A surface Ga atom (bonded to 3 N, and to C of the adsorbate; 0.1 Å above the adsorbate-free surface's top heavy atom) beside reacted AlMe2(OiPr) (split into C4H10AlO (on Ga and N) and CH3 (on Ga)) on clean GaN(10-10) surface (adsorption density 1.01 nm⁻²) was studied in HSE06 ΔSCF on r2SCAN+rVV10 geometries (remark: its lab check passed, but had no case like this; other products may be lower), where its Ga 2p3/2 chemical shift referenced to the substrate's own Ga 2p3/2 line equals -0.05 eV.